DFT results

HoPO₄ in I4₁/amd, #141, p-type conduction; HSE06 hybrid DFT; Seebeck coefficient S at T = 600 K and doping concentration 1e+18 cm⁻³: 811 uV/K; Seebeck coefficient S at T = 600 K and doping concentration 1e+19 cm⁻³: 613 uV/K; Seebeck coefficient S at T = 600 K and doping concentration 1e+20 cm⁻³: 416 uV/K; Seebeck coefficient S at T = 600 K and doping concentration 1e+21 cm⁻³: 236 uV/K
LiSr₃NbO₆ in R3̄c, #167, p-type conduction; HSE06 + spin-orbit coupling; Seebeck coefficient S at T = 600 K and doping concentration 1e+18 cm⁻³: 797 uV/K; Seebeck coefficient S at T = 600 K and doping concentration 1e+19 cm⁻³: 598 uV/K; Seebeck coefficient S at T = 600 K and doping concentration 1e+20 cm⁻³: 401 uV/K; Seebeck coefficient S at T = 600 K and doping concentration 1e+21 cm⁻³: 207 uV/K
Y₂Si₂O₇ in P2₁/m, #11, p-type conduction; r²SCAN + spin-orbit coupling (remark: The holes are so heavy that they may hop rather than move in bands, which the calculation assumes); Seebeck coefficient S at T = 600 K and doping concentration 1e+18 cm⁻³: 787 uV/K; Seebeck coefficient S at T = 600 K and doping concentration 1e+19 cm⁻³: 589 uV/K; Seebeck coefficient S at T = 600 K and doping concentration 1e+20 cm⁻³: 391 uV/K; Seebeck coefficient S at T = 600 K and doping concentration 1e+21 cm⁻³: 193 uV/K
ZnAlAsSe in R3m, #160, p-type conduction; r²SCAN + spin-orbit coupling; Seebeck coefficient S at T = 600 K and doping concentration 1e+18 cm⁻³: 583 uV/K; Seebeck coefficient S at T = 600 K and doping concentration 1e+19 cm⁻³: 388 uV/K; Seebeck coefficient S at T = 600 K and doping concentration 1e+20 cm⁻³: 214 uV/K; Seebeck coefficient S at T = 600 K and doping concentration 1e+21 cm⁻³: 92 uV/K
beta-NaAlO₂, p-type conduction; HSE06 + spin-orbit coupling; Seebeck coefficient S at T = 600 K and doping concentration 1e+18 cm⁻³: 830 uV/K; Seebeck coefficient S at T = 600 K and doping concentration 1e+19 cm⁻³: 631 uV/K; Seebeck coefficient S at T = 600 K and doping concentration 1e+20 cm⁻³: 433 uV/K; Seebeck coefficient S at T = 600 K and doping concentration 1e+21 cm⁻³: 235 uV/K
NaZn(SO₄)F in C2/c, #15, electrons in the conduction band; HSE06 + spin-orbit coupling; Seebeck coefficient S at T = 600 K and doping concentration 1e+18 cm⁻³: -495 uV/K; Seebeck coefficient S at T = 600 K and doping concentration 1e+19 cm⁻³: -300 uV/K; Seebeck coefficient S at T = 600 K and doping concentration 1e+20 cm⁻³: -125 uV/K
LiGeNbO₅ in Pnma, #62, p-type conduction; r²SCAN + spin-orbit coupling; Seebeck coefficient S at T = 600 K and doping concentration 1e+18 cm⁻³: 760 uV/K; Seebeck coefficient S at T = 600 K and doping concentration 1e+19 cm⁻³: 562 uV/K; Seebeck coefficient S at T = 600 K and doping concentration 1e+20 cm⁻³: 364 uV/K; Seebeck coefficient S at T = 600 K and doping concentration 1e+21 cm⁻³: 167 uV/K
spinel MgIn₂S₄, electrons in the conduction band; r²SCAN + spin-orbit coupling; Seebeck coefficient S at T = 600 K and doping concentration 1e+18 cm⁻³: -562 uV/K; Seebeck coefficient S at T = 600 K and doping concentration 1e+19 cm⁻³: -365 uV/K; Seebeck coefficient S at T = 600 K and doping concentration 1e+20 cm⁻³: -178 uV/K; Seebeck coefficient S at T = 600 K and doping concentration 1e+21 cm⁻³: -56 uV/K